DFT results

Fe5CoRh2 (I4/mmm, tetragonal), (001) plane strained biaxially by -2.25%, remaining dimensions unchanged by DFT-LDA => density of electronic states g(E) within roughly 0.2 eV on either side of the Fermi level 1.070 states/eV per atom, spin polarization ratio near the Fermi energy -35.71 %, max. atomic spin moment m_s 2.669 μ_B, energy difference ΔE with respect to the unstrained lattice 19.19 meV/atom, average in-plane normal stress (+ tensile, − compressive) -11.72 GPa
ZrVW (Imma, orthorhombic), under uniaxial strain of +1.2% in the [001] direction by rev-vdW-DF2 => density of electronic states g(E) within roughly 0.2 eV on either side of the Fermi level 1.162 states/eV per atom